DFT results

Task: estimate the harmonic transition-state theory on r2SCAN+rVV10//rev-vdW-DF2 result for the reaction CHCHCHCHC* → CHCCHCHC* + H* on Ru(10-11) (remark: the same calculation in rev-vdW-DF2 missed its lab check on barriers; the saddle is mainly another motion than the bond's breaking).
Answer: 200 °C forward rate constant, log10(k/s⁻¹) 4.8, 300 °C forward rate constant, log10(k/s⁻¹) 6.2, 400 °C forward rate constant, log10(k/s⁻¹) 7.2 and log10 of the reverse rate coefficient in s⁻¹ per surface site at 300 °C, for unit coverages of the reacting species 4.3

Task: estimate the DFT (LDA) result for the polar Pca2₁ phase of HfO2 with 3.12 cat.% Sr and compensating vacancies on 1.56% of O sites (ε = 0% (biaxial), (001) film, Hf31SrO63 SQS supercell, uniform P reversal, oxygen moving across the cation planes via a Pbcm structure) (remark: not checked against measurements).
Answer: transition-state energy for polarization switching, relative to the initial polar state 160.1 meV per formula unit, energy difference between the reversed and initial states at fixed dopant positions -0.2 meV per formula unit and switched charge density along c divided by two (P_s) 65.4 μC/cm2

Q: What does r2SCAN+rVV10 give for Ir(111) slab, initially bare, with Cl surface coverage of 3.9 atoms per square nanometre (surface area of 0.76 nm² per cell) (remark: from a provisional projection)?
A: The initial-state average ICOHP of the back bonds to Ir left unbroken, for surface Ir that gains 1 added Cl neighbours is -1.53 eV and the ICOHP_avg,after of retained Ir–Ir back bonds for surface Ir coordinated by 1 added Cl is -1.46 eV.

Task: estimate the B2GP-PLYP-D3(BJ)//ωB97X-D3(BJ) result for the gas-phase dissociative ionization e⁻ + ZnEt2(SMe2) → ZnEt(SMe2)⁺ + C2H5 + 2 e⁻ (remark: not checked against measurements).
Answer: E_th (thermochemical, 0 K) 7.73 eV

Q: What does LAK on r2SCAN geometries give for an O atom (bonded to 1 Ga and 2 Zn; 2.73 Å from the defect) at interstitial H (charge -1; as a hydroxyl; nearest metals Zn at 2.3 Å, Zn at 2.4 Å, In at 2.5 Å, Zn at 2.8 Å and Zn at 3.1 Å) in amorphous In-Ga-Zn oxide (In:Ga:Zn = 1:1:2) (remark: such values missed their lab check; a learned potential made the glass; metals trap two of the electrons, and in HSE06 such forms are almost never as stable as charge +1)?
A: The ¹⁷O C_Q is -3.92 MHz.

Q: What does DFT-r2SCAN give for an O atom (bonded to 1 Ga and 2 Zn at 1.82 to 2.05 Å) in amorphous In-Ga-Zn-O (In:Ga:Zn = 1:3:2) (quenched sample no. 3, free of defects) (remark: such values missed their lab check; a learned potential made the glass)?
A: The ¹⁷O C_Q is 4.56 MHz and the EFG asymmetry parameter η is 0.55.

Q: What does DFT-r2SCAN give for the (1 2 1) anti-phase boundary with a 1/2[1 -1 1] shift in CsCl-structured NiAl?
A: The ΔV/A is 0.15 Å, the shortest Al–Al interatomic distance is 2.65 Å, the nearest-neighbor Al-Ni distance (shortest) is 2.42 Å and the shortest Ni–Ni interatomic distance is 2.55 Å.

Q: What does ωB97M-V//ωB97X-D3(BJ) give for the gas-phase dissociative electron attachment e⁻ + TiCp(OH) → Ti(OH)⁻ + Cp (remark: not checked against measurements)?
A: The E_th (thermochemical, 0 K) is 3.73 eV.

Q: What does ωB97M-V/SMD//B3LYP-D4 give for the first transition state in the aqueous oxidation of the Si-Si bond of SiH2(OH)-SiH3 (a cluster model of silicon) by peracetic acid (3 further explicit waters, etchant at 1 mol/L, multistep oxidation; at this point: Si-O forms and 2 H transfers)?
A: The bond order (Wiberg) of the Si–Si linkage to the departing fragment is 0.95, the q_IAO(central Si) is 0.85 e, the intrinsic atomic orbital (IAO) charge of the departing silicon is 0.33 e and the Wiberg bond index of the forming Si–O bond is 0.36.

Q: What does transition-state theory with Eckart tunneling on ωB97M-V//ωB97X-D3(BJ) give for the gas-phase abstraction Ir(MeCp)(cod) + H → Ir(cyclo[CH2CH2CHCHCH2CHCHCH])(MeCp) + H2 (cod: 1,5-cyclooctadiene) (remark: not checked against measurements)?
A: The log10 of the ratio of reaction rate to collision rate at 100 °C in the high-pressure limit is -4.3, the log10 of the ratio of reaction rate to collision rate at 200 °C in the high-pressure limit is -3.9, the log10 of the ratio of reaction rate to collision rate at 300 °C in the high-pressure limit is -3.5 and the log10 of the ratio of reaction rate to collision rate at 400 °C in the high-pressure limit is -3.3.

Task: estimate the DFT-PBEsol result for the Si adatom on the Si-terminated (100) surface of FeB-type TiSi (non-reconstructed surface, lowest-γ termination) (remark: not checked against measurements; uses lower magnetic states in which it wasn't relaxed; this ideal face wouldn't be stable in equilibrium).
Answer: effective formation energy for the stoichiometric composition of the bulk at 300 °C, relative to that bulk -0.26 eV

Task: estimate the ωB97M-V//ωB97X-D3(BJ) result for the gas-phase silylation WH2Cp2 + SiH4 → WH(SiH3)Cp2 + H2 (remark: not checked against measurements).
Answer: ΔH_rxn at 298 K -20.2 kJ/mol, reaction Gibbs energy Δ_rG at 100 °C and 1 bar -11.1 kJ/mol, reaction Gibbs energy Δ_rG at 200 °C and 1 bar -8.9 kJ/mol, reaction Gibbs energy Δ_rG at 300 °C and 1 bar -7.0 kJ/mol and reaction Gibbs energy Δ_rG at 400 °C and 1 bar -5.3 kJ/mol

Task: estimate the r2SCAN+rVV10 result for wurtzite Al0.67Sc0.33N doped with 16.7% La on the cation sites ((0001) film, +3% biaxial strain, one Al24Sc16La8N48 SQS, lowest-barrier unconstrained switching path found, 48 f.u.).
Answer: V_TS per cation 26.77 Å3, c/a ratio in the transition-state geometry 1.419 and calculated band gap E_g (at the transition state) 2.3 eV

Task: estimate the DFT-PBEsol result for perovskite-type SrTiO3 in which barium replaces 1 of the strontium atoms in 4 formula units ((001) film clamped to the lattice of SrRuO3, space group Pm, pseudocubic axes a ≤ b, single domain at 0 K and fixed strain) (remark: the same calculation in r2SCAN+rVV10 missed its lab check; for one orientation of the dopants; seems to include a switch that may be irreversible; the cell is polar, so this may be a frozen ferroelectric's response; r2SCAN+rVV10 missed a lab check of how strain shifts anatase's soft mode; omits the quantum motion that keeps real SrTiO3 non-polar).
Answer: P_ind normal to the film (E = 1 MV/cm, softer sense) 51.12 μC/cm2 and energy stored per unit volume at a through-thickness field of 1 MV/cm of the softer polarity 2.46 J/cm³

Task: estimate the ωB97X-D3(BJ) result for the product complex of the gas-phase silylation MoCp(CO)2(NO) + SiH4 → Mo(SiH3)(CO)2(NO) + CpH (S = 0).
Answer: d(Mo–C) for the bond broken by the reaction 2.27 Å, MBO of the Mo–C bond that breaks in the reaction 2.07, d(H–Si) for the bond broken by the reaction 2.98 Å, MBO of the H–Si bond that breaks in the reaction 0.00, r_Mo–Si (bond formed during the reaction) 2.55 Å and Mayer bond order for the molybdenum–silicon bond established in the course of the reaction 0.66

Task: estimate the r2SCAN+rVV10 result for ZrO2 with the tetragonal P42/nmc structure (ε_xx = ε_yy = 0% referred to the polar phase's (101) plane, this phase's own lowest-energy orientation) (remark: not checked against measurements).
Answer: calculated band gap E_g 4.6 eV

Task: estimate the ωB97M-V/C-PCM//B3LYP-D4 result for aqueous Si–N bond cleavage in Si(NHSiH3)(OH)2-NHSiH3 (Si3N4 cluster model) by H2O with the assistance of H3PO4 (1 M etchant, 3 more waters treated explicitly, associative channel) (remark: this method missed its lab check).
Answer: ΔG(separated reactants → reactant complex) at 25 °C 25.8 kJ/mol, ΔG‡(TS1) vs. separated reactants (Si–O formation, 25 °C) 55.9 kJ/mol, free-energy difference at 25 °C (first intermediate, an adduct, minus separated reactants) 38.2 kJ/mol, G(INT2, adduct) − G(separated reactants) at 25 °C 31.0 kJ/mol, Gibbs energy ΔG of transition state 3 (hydrogen transfer step) with respect to infinitely separated reactants at 25 °C 44.5 kJ/mol and relative Gibbs energy of intermediate 3 (adduct, 25 °C, separated reactants = 0) 7.4 kJ/mol

Task: estimate the r2SCAN+rVV10 result for defective WZ Al0.67Sc0.33N ([V_cation] = 2.08% of cation sites, [V_N] = 2.08% of N sites, mutually compensating) (relaxed lattice parameters and positions (zero stress), one Al31Sc16N47 SQS, no configurational averaging).
Answer: volume per cation site 23.09 Å3, axial ratio c/a 1.513 and average internal parameter u 0.4056

Q: What does DFT-HSE06 give for a Si atom (bonded to 1 H at 1.46 Å and 3 O at 1.61 to 1.62 Å; bonded to the added H; 2.9 Å into the amorphous SiO2 from the SiO2/HfO2 interface nearest the channel's upper face) at interstitial H (charge -1; 2.2 Å into the amorphous SiO2 from the Si0.75Ge0.25/SiO2 interface at the channel's upper face) in a stack of HfO2 with an interfacial layer of SiO2 on Si0.75Ge0.25(001) strained to match silicon (remark: one small model of the interface; the alloy is an ordered stand-in; includes a wider rearrangement of the stack; atoms move off their sites)?
A: The ground-state IAO charge of Si is 1.56 e.

Q: What does HSE06-D3(BJ)//r2SCAN+rVV10 with a CCSD(T) cluster correction give for the etch step (*Si)SiCl3 + Cl2(g) → *SiCl + SiCl4(g) (Cl2 breaking the last Si-Si back bond) on Si(111):H with one H per top Si (surface area of 1.15 nm² per cell) (remark: not checked against measurements)?
A: The E_ads of the reactant prior to reaction (more negative = stronger binding) is -0.27 eV, the reaction energy at infinite separation of both reactants and products is -3.15 eV, the E(adsorbed products) − E(separated reactants) is -3.39 eV and the reaction energy of the product desorption step is 0.24 eV.

Task: estimate the DFT-PBEsol result for polar o-phase (Pca21) Hf0.5Zr0.5O2 containing uncompensated O vacancies at a site concentration of 1.56% ((001) thin film under 0% epitaxial strain, equal biaxial, one Hf16Zr16O63 SQS supercell, single-domain, Cartesian 1 along the longest lattice vector of the polar cell, 3 along +P with fluorite as the zero of polarization) (remark: not checked against measurements).
Answer: stiffness coefficient C44 86 GPa, stiffness coefficient C55 89 GPa and stiffness coefficient C66 127 GPa

Task: estimate the optB88-vdW//rev-vdW-DF2 result for the reaction CH3CHCH* → CH2CHCH* + H* on Ni-terminated δ-Ni2Si(100) (axes b < a < c) (remark: not checked against measurements).
Answer: reaction energy with each species adsorbed separately 0.46 eV

Task: estimate the rev-vdW-DF2 result for Rh substitutional at the Mo site of freestanding single-layer 2H-MoTe2 (remark: a lower bound, as the guest's own compounds aren't counted; not checked against measurements).
Answer: neutral defect formation energy (Mo-rich, Rh from fcc Rh) 1.25 eV and neutral defect formation energy (Te-rich, Rh from fcc Rh) 0.72 eV

Q: What does RPBE//r2SCAN+rVV10 give for the reaction GeH4(g) + Cl* → H* + GeH3Cl(g) (exchange with a surface group; the two bonds swap partners) at a surface Ge atom on Cl-covered Ge(110) (1.36 nm² cell) (remark: not checked against measurements; includes the strain of a crowded layer)?
A: The activation barrier relative to the adsorbed state is 2.33 eV, the transition state energy with respect to the isolated reactants is 2.39 eV and the reverse barrier from the adsorbed products is 0.75 eV.

Task: estimate the transition-state theory with Eckart tunneling on ωB97M-V//ωB97X-D3(BJ) result for gas-phase silyl group transfer between AlCl3 and SiHCl3 producing Al(SiCl3)Cl2 and HCl (remark: not checked against measurements).
Answer: log10 of the high-pressure-limit rate constant (cm³ molecule⁻¹ s⁻¹) at 100 °C -38.3, log10 of the high-pressure-limit rate constant (cm³ molecule⁻¹ s⁻¹) at 200 °C -33.3, log10 of the high-pressure-limit rate constant (cm³ molecule⁻¹ s⁻¹) at 300 °C -30.0 and log10 of the high-pressure-limit rate constant (cm³ molecule⁻¹ s⁻¹) at 400 °C -27.7

Q: What does DFT-r2SCAN give for a Ga dangling bond (backed by three As) near the interface of HfO2 on GaAs(110) (1.0 Å into the GaAs from interface 2, the lower (110) face of GaAs against HfO2, total charge +1, reaction: Ga-H + H on an anion → bare Ga + H2) (remark: one path at one site in one model; not checked against measurements)?
A: The transition-state energy relative to an isolated neutral dangling bond, gas-phase H2 and a hole at the valence-band maximum of GaAs is -0.16 eV and the E_final − [E(isolated DB⁰) + E(H2, gas) + E(h⁺ at GaAs VBM)] is -0.66 eV.

Task: estimate the ωB97M-V//ωB97X-D3(BJ) result for the gas-phase dissociation Te(OH)(OMe)⁺ → Te(OH) + OCH3⁺ (rearranged) (remark: not checked against measurements).
Answer: reaction energy for dissociation at 0 K 1.33 eV

Q: What does ωB97M-V//PBE0-D3(BJ) give for gaseous Ru(C6H6)(tmm) (tmm: trimethylenemethane)?
A: The ground-state spin multiplicity is 1.

Q: What does r2SCAN-D4//PBE0-D3(BJ) give for the gas-phase reaction [IrCl(PF3)2]2 → 2 IrCl(PF3)2 (remark: not checked against measurements)?
A: The ΔH_diss(298 K) is 187.6 kJ/mol.

Task: estimate the DFT-r2SCAN result for Pca2₁ Hf0.5Zr0.5O2 with 18.8% Ce on the cation sites (zero external stress, single Hf13Zr13Ce6O64 SQS cell, concerted ferroelectric switching via tetragonal geometry) (remark: the same calculation in r2SCAN+rVV10 missed its lab check; real films switch at far lower fields).
Answer: intrinsic coercive field from max. dE/dP along the path, forward switching 7.0 MV/cm and intrinsic coercive field from max. dE/dP along the path, backward switching 6.6 MV/cm

Task: estimate the B3LYP-D4/C-PCM result for the second transition state in the aqueous cleavage of the Ge-O bond of Ge(OH)3-OGe(OH)3 (a cluster model of GeO2) by HBr (3 further explicit waters, etchant at 1 mol/L, its parts already together, associative path; at this point: H transfer).
Answer: r(Ge–O_leaving) 1.910 Å and absolute value of the imaginary frequency 505 cm^-1

Q: What does HISS give for interstitial Fe in 4H-SiC (P63mc) (net spin 1 μB at charge -1 and 0 μB at charge -2)?
A: The ΔQ (-1/-2) is 0.80 amu^½ Å and the maximum atomic displacement between charge states -1 and -2 is 0.06 Å.